Calculated properties

MACE-MPA-0+D3(BJ) (machine-learned potential) predicts that K2SrH2Br2 (P4/mmm) has a lowest zone-centre optic mode frequency (negative when imaginary) of 31.57 1/cm.

PET-OMat-S (machine-learned potential) predicts that Ni3Si (Pm-3m) (+1% biaxial strain in the (001) plane) has a lowest zone-centre optic mode frequency (negative when imaginary) of 185.0 1/cm.

DFT-PBEsol gives NaSbF6 (Fm-3m, No. 225) (uniaxial [110] strain of -0.8%) a lowest zone-centre optic mode frequency (negative when imaginary) of -27.60 1/cm, a one-third of the trace of the high-frequency dielectric tensor of 1.753 and a zero-frequency electronic refractive index (directional average) of 1.324.

SevenNet-l3i5 (machine-learned potential) predicts that Ni3Pt2CoSi6 (P4mm, No. 99) has a lowest zone-centre optic mode frequency (negative when imaginary) of 54.71 1/cm.

DFT-PBEsol gives an isolated sheet of HfSeTe (in-plane strain: +6%, biaxial) a lowest zone-centre optic mode frequency (negative when imaginary) of 80.79 1/cm.

PET-OMat-S (machine-learned potential) gives Al2InN3 (P3m1, No. 156) (uniaxial [11-20] strain of +2%) a lowest zone-centre optic mode frequency (negative when imaginary) of 112.3 1/cm.

SevenNet-0+D3(BJ) (machine-learned potential) gives GaAl2Sb3 (P3m1) a lowest zone-centre optic mode frequency (negative when imaginary) of 44.66 1/cm.

PET-OMat-S (machine-learned potential) predicts that Ni2PdCoSi8 (Cm, No. 8) has a lowest zone-centre optic mode frequency (negative when imaginary) of 80.53 1/cm.

DFT-PBE predicts that Mg2SrN2 (P-3m1, No. 164) has a lowest zone-centre optic mode frequency (negative when imaginary) of 131.3 1/cm, a one-third of the trace of the high-frequency dielectric tensor of 6.147 and a zero-frequency electronic refractive index (directional average) of 2.479.

bond-order (force field) gives ordered CdSe0.5Te0.5 (P3m1, No. 156) (+2.25% biaxial strain parallel to (0001), zero out-of-plane strain) a lowest zone-centre optic mode frequency (negative when imaginary) of 55.97 1/cm.

DFT-PBEsol gives ordered Ba0.5Sr0.5TiO3 (Amm2, No. 38) (uniaxial [001] strain of -4.5%, laterally clamped) a lowest zone-centre optic mode frequency (negative when imaginary) of -113.5 1/cm, a one-third of the trace of the high-frequency dielectric tensor of 6.564 and a zero-frequency electronic refractive index (directional average) of 2.562. As measured, Ba0.5Sr0.5TiO3 (alloy, Pm-3m) has an electronic permittivity of 5.48 (298 K, square of refractive index, film deposited at 50% OMR, refractive index squared) and a refractive index of 2.45 (film, at 470 nm, 298 K).

SevenNet-0+D3(BJ) (machine-learned potential) gives SrMgHfZrO6 (Pmm2) a lowest zone-centre optic mode frequency (negative when imaginary) of -27.69 1/cm.

PET-OMat-S (machine-learned potential) predicts that SnCs2Br6 (Fm-3m, No. 225) has a lowest zone-centre optic mode frequency (negative when imaginary) of 19.39 1/cm.

PET-OMat-S (machine-learned potential) predicts that BeY3PS4 (P-43m) has a lowest zone-centre optic mode frequency (negative when imaginary) of 64.79 1/cm.

DFT-r2SCAN predicts that In5GaN4As2 (P31m) has a lowest zone-centre optic mode frequency (negative when imaginary) of 60.78 1/cm.

PBE+D3(BJ) gives ZrPCl (P3m1, No. 156) ((0001) biaxial strain, ε = -1.6%) a lowest zone-centre optic mode frequency (negative when imaginary) of 134.9 1/cm, a one-third of the trace of the high-frequency dielectric tensor of 10.40 and a zero-frequency electronic refractive index (directional average) of 3.225.

DFT-r2SCAN gives ThIr2Si2 (P4/nmm) a lowest zone-centre optic mode frequency (negative when imaginary) of 77.84 1/cm.

PET-OMat-S (machine-learned potential) predicts that GaIn2N2As (P3m1, No. 156) has a lowest zone-centre optic mode frequency (negative when imaginary) of 28.64 1/cm.

DFT-PBEsol predicts that anatase-type ZrO2 (I41/amd) (+3% uniaxial strain along [001], other dimensions held) has a lowest zone-centre optic mode frequency (negative when imaginary) of 128.9 1/cm, a one-third of the trace of the high-frequency dielectric tensor of 4.478, a zero-frequency electronic refractive index (directional average) of 2.116 and a Δn (ne − no) of -0.044. Experimentally, unstrained ZrO2 (cubic, Fm-3m) has a refractive index of 2.18 (single crystal, at 589 nm, synthetic gem cubic zirconia). Experimentally, unstrained ZrO2 (phase not stated) has an electronic permittivity of 4.8 (from refractive index squared) and a size of the birefringence of 0.07.

DFT-PBE predicts that AlAgCaLi (F-43m, No. 216) (at 2.5 GPa) has a lowest zone-centre optic mode frequency (negative when imaginary) of 124.9 1/cm.

MACE-MPA-0 (machine-learned potential) predicts that L10 GaTi (uniaxial [001] strain of +1.2%) has a lowest zone-centre optic mode frequency (negative when imaginary) of 157.9 1/cm.

DFT (LDA) predicts that MoSSe (P-6m2, No. 187) (sheared by +6.75% between the [11-20] and [1-100] axes) has a lowest zone-centre optic mode frequency (negative when imaginary) of 30.27 1/cm.

revPBE predicts that MoRuN2 (P-3m1, No. 164) has a lowest zone-centre optic mode frequency (negative when imaginary) of -126.0 1/cm.

PET-OMat-S (machine-learned potential) predicts that EuBa2Si6 (P-3m1, No. 164) has a lowest zone-centre optic mode frequency (negative when imaginary) of 62.98 1/cm.